Calculated properties

[DFT-PBEsol] Nd3SbTe3 (P2_13): volume = 29.4 Å³/atom
[DFT-HSE06] Rb4MgW2O6F6 (R-3m): computed band gap = 5.52 eV